Simulation summary

PBEsol+D3(BJ) predicts that boron replacing oxygen in pyrite-type MgO₂ (12.5% B) has a net spin magnetization integrated over the cell of 1 Bohr magnetons and a largest local spin magnetic moment μ_spin of 0.253 Bohr magnetons.